Compound & Symmetry & System & Functional & Volume [Å³ per atom] \\
\hline
rhombohedral NaGeCl$_3$ & R3c & ε$_{biax}$ = +0.75% in the (0001) plane & GAM & 31 \\